Simulation summary

monoclinic Ag5In2F12 (silver indium fluoride) [C2/m] was studied in r2SCAN (remark: has imaginary modes), where its most imaginary phonon frequency equals -19 cm-1, its highest phonon frequency equals 541 cm-1 and its highest longitudinal phonon frequency at gamma equals 541 cm-1.
Within r2SCAN, brannerite-type CuV2O6 [C2/m] (remark: has imaginary modes) is found to have a most imaginary phonon frequency of -54 cm-1, a highest phonon frequency of 960 cm-1 and a highest longitudinal phonon frequency at gamma of 960 cm-1.
orthorhombic BaMoO4 (barium molybdenum oxide) [Pnma] was studied in r2SCAN (remark: has imaginary modes), where its most imaginary phonon frequency equals -58 cm-1, its highest phonon frequency equals 939 cm-1 and its highest longitudinal phonon frequency at gamma equals 939 cm-1.
trigonal Ba3As2S8 [P-3m1] was studied in r2SCAN+rVV10 (remark: has imaginary modes), where its most imaginary phonon frequency equals -53 cm-1, its highest phonon frequency equals 488 cm-1 and its highest longitudinal phonon frequency at gamma equals 488 cm-1.
triclinic SeS2 [P1] was studied in r2SCAN+rVV10 (remark: has imaginary modes), where its most imaginary phonon frequency equals -32 cm-1 and its highest phonon frequency equals 463 cm-1.
trigonal YCrTaO6 (yttrium chromium tantalum oxide) [P-31c] was studied in r2SCAN+U (remark: has imaginary modes), where its most imaginary phonon frequency equals -308 cm-1 and its highest phonon frequency equals 760 cm-1.
Within r2SCAN, orthorhombic SrCu2SiS4 [I222] (remark: has imaginary modes) is found to have a most imaginary phonon frequency of -58 cm-1, a highest phonon frequency of 534 cm-1 and a highest longitudinal phonon frequency at gamma of 534 cm-1.
monoclinic SrNpN3 (strontium neptunium nitride) [C2/m] was studied in r2SCAN (remark: has imaginary modes), where its most imaginary phonon frequency equals -106 cm-1, its highest phonon frequency equals 883 cm-1 and its highest longitudinal phonon frequency at gamma equals 883 cm-1.
Within r2SCAN, tetragonal Sr2Pb2GdCu3O8 [P4/mmm] (remark: has imaginary modes) is found to have a most imaginary phonon frequency of -159 cm-1, a highest phonon frequency of 661 cm-1 and a highest longitudinal phonon frequency at gamma of 653 cm-1.
Within r2SCAN, tetragonal Ag3CrO4Cl [P4/nmm] (remark: has imaginary modes) is found to have a most imaginary phonon frequency of -51 cm-1, a highest phonon frequency of 917 cm-1 and a highest longitudinal phonon frequency at gamma of 917 cm-1.
orthorhombic BaCu2Ge3O9·H2O [Cmcm] was studied in r2SCAN (remark: has imaginary modes), where its most imaginary phonon frequency equals -42 cm-1, its highest phonon frequency equals 3419 cm-1 and its highest longitudinal phonon frequency at gamma equals 3419 cm-1.
monoclinic CoV2F9 (cobalt vanadium fluoride) [C2] was studied in r2SCAN+U (remark: has imaginary modes), where its most imaginary phonon frequency equals -53 cm-1.
Within r2SCAN, hexagonal LiBH4 [P63mc] (remark: has imaginary modes) is found to have a most imaginary phonon frequency of -273 cm-1, a highest phonon frequency of 2561 cm-1 and a highest longitudinal phonon frequency at gamma of 2561 cm-1.
Within r2SCAN+U, orthorhombic NiInO3 (nickel indium oxide) [Pnma] (remark: has imaginary modes) is found to have a most imaginary phonon frequency of -309 cm-1.
monoclinic LiCrSi2O6 [C2/c] was studied in r2SCAN+U (remark: has imaginary modes), where its most imaginary phonon frequency equals -54 cm-1, its highest phonon frequency equals 1187 cm-1 and its highest longitudinal phonon frequency at gamma equals 1187 cm-1.
Within r2SCAN, orthorhombic BaV(BF4)F6 [Pnma] (remark: has imaginary modes) is found to have a most imaginary phonon frequency of -35 cm-1, a highest phonon frequency of 1126 cm-1 and a highest longitudinal phonon frequency at gamma of 1126 cm-1.